Calculations on the aqueous conversion of [CoF5(OH)]³⁻ (octahedral, quintet) to [CoF5(OH)]³⁻ (octahedral, singlet) with PBE0-D3(BJ)/SMD//B3LYP-D4 with no outer waters (remark: not checked against measurements; a species may have a lower form) yield a standard free energy change ΔG° at 25 °C of 43.3 kJ/mol. With PBE0-D3(BJ)/SMD//B3LYP-D4 with no outer waters, we obtain for the aqueous conversion of [MoO3(C2H4NO2)(H2O)]⁻ (distorted octahedral, singlet, ligand bound by 1 amine N and 1 carboxyl O) to [MoO2(C2H4NO2)(OH)2]⁻ (octahedral, singlet, ligand bound by 1 amine N and 1 carboxyl O) (balanced by liquid water; ligand, in any protonation state: glycinate) (remark: not checked against measurements) a standard free energy change ΔG° at 25 °C of 8.0 kJ/mol. With PBE0-D3(BJ)/SMD//B3LYP-D4 with no outer waters, we obtain for the aqueous conversion of [Cd(NH2OH)2(H2O)5]²⁺ (distorted pentagonal bipyramidal, singlet, ligand bound by 1 O on N and 1 amine N, protonated at O on N and amine N) to [Cd(NH2OH)2(H2O)3]²⁺ (trigonal bipyramidal, singlet, ligand bound by 2 amine N, protonated at O on N ×2) (balanced by liquid water; ligand, in any protonation state: hydroxylamine) (remark: not checked against measurements) a standard free energy change ΔG° at 25 °C of -3.1 kJ/mol. Calculations on the aqueous conversion of [Cu(NO3)2(H2O)4] (octahedral, doublet, ligand bound by 2 O) to [Cu(NO3)2(H2O)3] (square pyramidal, doublet, ligand bound by 2 O) (balanced by liquid water; ligand, in any protonation state: nitrate) with ωB97M-V/SMD//B3LYP-D4 with 12 explicit outer waters and a learned potential's vibrations (remark: not checked against measurements; unsure by about 10 kJ/mol) yield a standard free energy change ΔG° at 25 °C of 5.0 kJ/mol. With LC-ωPBE-D3(BJ)/SMD//B3LYP-D4 with no outer waters, we obtain for the aqueous conversion of [Hf(HO2)(OH)(H2O)5]²⁺ (distorted dodecahedral, singlet, ligand bound by 1 O and 1 OH, protonated at coordinated O) to [Hf(O2)(H2O)5]²⁺ (pentagonal bipyramidal, singlet, ligand bound by 2 O) (balanced by liquid water; ligand, in any protonation state: peroxide) (remark: not checked against measurements) a standard free energy change ΔG° at 25 °C of 0.4 kJ/mol. Calculations on the aqueous conversion of [Zn(CH2N5)(OH)(H2O)2] (distorted tetrahedral, singlet, ligand bound by 1 ring N) to [Zn(CH2N5)(OH)(H2O)3] (trigonal bipyramidal, singlet, ligand bound by 1 ring N) (balanced by liquid water; ligand, in any protonation state: 5-aminotetrazolate) with ωB97M-V/SMD//B3LYP-D4 with no outer waters (remark: not checked against measurements) yield a standard free energy change ΔG° at 25 °C of 3.4 kJ/mol. Calculations on the aqueous conversion of [Cu(C4H2O4)(H2O)3] (square pyramidal, doublet, ligand bound by 2 carboxyl O) to [Cu(C4H2O4)(H2O)2] (square planar, doublet, ligand bound by 2 carboxyl O) (balanced by liquid water; ligand, in any protonation state: maleate) with PBE0-D3(BJ)/SMD//B3LYP-D4 with no outer waters (remark: not checked against measurements) yield a standard free energy change ΔG° at 25 °C of 4.5 kJ/mol. With r²SCAN-D4/SMD//B3LYP-D4 with no outer waters, we obtain for the aqueous conversion of [Mg(C2H4O7P2)(H2O)4]²⁻ (octahedral, singlet, ligand bound by 2 phosphoryl O, protonated at alcohol O) to [Mg(C2H4O7P2)(H2O)3]²⁻ (square pyramidal, singlet, ligand bound by 2 phosphoryl O, protonated at alcohol O) (balanced by liquid water; ligand, in any protonation state: 1-hydroxyethane-1,1-diphosphonate) (remark: not checked against measurements) a standard free energy change ΔG° at 25 °C of 11.5 kJ/mol. Calculations on the aqueous conversion of [WO2(C3H2O4)(OH)(H2O)]⁻ (distorted octahedral, singlet, ligand bound by 2 carboxyl O) to [WO2(C3H3O4)(OH)2(H2O)]⁻ (octahedral, singlet, ligand bound by 1 carboxyl O, protonated at carboxyl O) (balanced by liquid water; ligand, in any protonation state: malonate) with LC-ωPBE-D3(BJ)/SMD//B3LYP-D4 with no outer waters (remark: not checked against measurements) yield a standard free energy change ΔG° at 25 °C of 16.5 kJ/mol. Calculations on the aqueous conversion of [InBr(H2O)5]²⁺ (octahedral, singlet) to [InBr(H2O)6]²⁺ (pentagonal bipyramidal, singlet) (water gained or lost referenced to the liquid) with r²SCAN-D4/SMD//B3LYP-D4 with no outer waters (remark: not checked against measurements) yield a standard free energy change ΔG° at 25 °C of 14.6 kJ/mol. With r²SCAN-D4/SMD//B3LYP-D4 with no outer waters, we obtain for the aqueous conversion of [Sb(C6H6O7)(OH)] (distorted seesaw, singlet, ligand bound by 1 alcohol O and 2 carboxyl O, protonated at carboxyl O ×2) to [Sb(C6H5O7)(H2O)] (seesaw, singlet, ligand bound by 1 alcohol O and 2 carboxyl O, protonated at carboxyl O) (balanced by liquid water; ligand, in any protonation state: citrate) (remark: not checked against measurements) a standard free energy change ΔG° at 25 °C of 6.2 kJ/mol. With ωB97M-V/SMD//B3LYP-D4 with no outer waters, we obtain for the aqueous conversion of [Mn(NH3)4(H2O)2]²⁺ (octahedral, sextet) to [Mn(NH3)4]²⁺ (tetrahedral, sextet) (water gained or lost referenced to the liquid) (remark: not checked against measurements) a standard free energy change ΔG° at 25 °C of 15.1 kJ/mol. Calculations on the aqueous conversion of [Cu(C3H3O4)(H2O)2] (trigonal planar, singlet, ligand bound by 1 carboxyl O, protonated at carboxyl O) to [Cu(C3H3O4)(H2O)3] (tetrahedral, singlet, ligand bound by 1 carboxyl O, protonated at carboxyl O) (balanced by liquid water; ligand, in any protonation state: malonate) with ωB97M-V/SMD//B3LYP-D4 with 12 explicit outer waters and a learned potential's vibrations (remark: not checked against measurements; unsure by about 10 kJ/mol) yield a standard free energy change ΔG° at 25 °C of 1.0 kJ/mol. With PBE0-D3(BJ)/SMD//B3LYP-D4 with no outer waters, we obtain for the aqueous conversion of [Ti(PO4)(OH)3(H2O)]²⁻ (distorted octahedral, singlet, ligand bound by 2 phosphoryl O) to [Ti(PO4)(OH)3]²⁻ (trigonal bipyramidal, singlet, ligand bound by 2 phosphoryl O) (balanced by liquid water; ligand, in any protonation state: phosphate) (remark: not checked against measurements) a standard free energy change ΔG° at 25 °C of -5.3 kJ/mol. Calculations on the aqueous conversion of [Fe(C2H7O7P2)(OH)(H2O)4]⁺ (octahedral, sextet, ligand bound by 1 phosphoryl O, protonated at alcohol O and phosphoryl O ×3) to [Fe(C2H6O7P2)(H2O)4]⁺ (octahedral, sextet, ligand bound by 2 phosphoryl O, protonated at alcohol O and phosphoryl O ×2) (balanced by liquid water; ligand, in any protonation state: 1-hydroxyethane-1,1-diphosphonate) with ωB97M-V/SMD//B3LYP-D4 with no outer waters (remark: not checked against measurements) yield a standard free energy change ΔG° at 25 °C of -19.5 kJ/mol. Calculations on the aqueous conversion of [CrCl2(OH)3(H2O)]²⁻ (octahedral, quartet) to [CrCl2(OH)3]²⁻ (square pyramidal, quartet) (water gained or lost referenced to the liquid) with r²SCAN-D4/SMD//B3LYP-D4 with no outer waters (remark: not checked against measurements) yield a standard free energy change ΔG° at 25 °C of 14.9 kJ/mol.